Sc2AgGa3 (No. 156) was studied in r2SCAN+rVV10, where its enthalpy of formation equals -0.6 eV/atom.
YVO4 (yttrium orthovanadate) (No. 141) was studied in r²SCAN, where its enthalpy of formation equals -3.3 eV/atom.
Within AM05, MgYZr2C (No. 123) is found to have an enthalpy of formation of -0.3 eV/atom.
Gd2CoIr5Pt4 (No. 71) was studied in MACE-MPA-0 (machine-learned potential), where its enthalpy of formation equals -0.4 eV/atom.
Li2CdSiSeS2Te (No. 1) was studied in PBEsol, where its enthalpy of formation equals -0.8 eV/atom.
Within MACE-MPA-0 (machine-learned potential), CuAl2SeTe3 (No. 1) is found to have an enthalpy of formation of -0.4 eV/atom.
RbAgGe2 (P4/mmm) was studied in SevenNet-0 (machine-learned potential) (remark: doubtful: it relaxed to a cell whose proportions differ from the given one's by over 8%), where its enthalpy of formation equals 0.5 eV/atom.
Within r²SCAN, BePbPAs (No. 24) is found to have an enthalpy of formation of -0.1 eV/atom.
Within vdW-DF2, ordered HgS0.75Te0.25 (No. 160) is found to have an enthalpy of formation of 0.0 eV/atom.
ZrTaNb4N6 (No. 187) was studied in PET-MAD-S 1.6 (machine-learned potential), where its enthalpy of formation equals -1.4 eV/atom.
Within HSE06, LaNi3Si (No. 99) (remark: doubtful: it includes the strain energy of another functional's geometry) is found to have an enthalpy of formation of -0.5 eV/atom.
AuNiO2 (No. 194) was studied in HSE06, where its enthalpy of formation equals -0.7 eV/atom.
BeHgS2 (Pmc21) was studied in r2SCAN+D4, where its enthalpy of formation equals -0.7 eV/atom.
Li4BaN2 (No. 141) was studied in PET-OMAD-S (machine-learned potential), where its enthalpy of formation equals -0.5 eV/atom.
Within r²SCAN, K3La3S3Te2Se (Cm) is found to have an enthalpy of formation of -2.0 eV/atom.
Within optPBE-vdW, MgScTi (No. 156) is found to have an enthalpy of formation of 0.1 eV/atom.
Sc2Au2ZnCu (No. 139) was studied in PET-MAD-S 1.6 (machine-learned potential), where its enthalpy of formation equals -0.6 eV/atom.
Within PBEsol, Au2SiSb (No. 166) is found to have an enthalpy of formation of 0.0 eV/atom.
K2GaInO4 (No. 10) was studied in r²SCAN, where its enthalpy of formation equals -1.8 eV/atom.
Within rSCAN, HfZrSc2Ga4Sb4 (No. 107) (remark: doubtful: it includes the strain energy of another functional's geometry) is found to have an enthalpy of formation of -0.5 eV/atom.
Ca2AgCuS4 (No. 12) was studied in PBEsol, where its enthalpy of formation equals -1.1 eV/atom.
Rb5AgSOTe (No. 99) was studied in PBEsol, where its enthalpy of formation equals -0.9 eV/atom.
Within r2SCAN+D3(BJ), Ca2CdWO6 (R3) (remark: doubtful: it includes the strain energy of another functional's geometry) is found to have an enthalpy of formation of -2.6 eV/atom.
OsPdAs (F-43m) was studied in HSE06, where its enthalpy of formation equals 0.0 eV/atom.
Within MS1, InGa2BAs3P (Cm) is found to have an enthalpy of formation of -0.1 eV/atom.
KCaI2Br (No. 63) was studied in PET-OMat-S+D3(BJ) (machine-learned potential), where its enthalpy of formation equals -2.0 eV/atom.
WAlS4 (Cmmm) was studied in r2SCAN-L, where its enthalpy of formation equals -0.7 eV/atom.
MgCdZn4Te6 (P3m1) was studied in r²SCAN, where its enthalpy of formation equals -0.6 eV/atom.
Mg2SiO4 (magnesium orthosilicate) (No. 164) was studied in PBEsol, where its enthalpy of formation equals -2.8 eV/atom. Experimentally, Mg2SiO4 (forsterite, Pnma) has a formation enthalpy of -2173 kJ/mol (298.15 K).
Fe6AlGaSi4 (No. 139) was studied in TPSS (remark: doubtful: it includes the strain energy of another functional's geometry), where its enthalpy of formation equals -0.5 eV/atom.
Within RPA@r2SCAN, Nowotny–Juza LiMgAs is found to have an enthalpy of formation of -0.9 eV/atom.
Within r²SCAN, Ta2Cu3IrAl2 (P4mm) is found to have an enthalpy of formation of -0.3 eV/atom.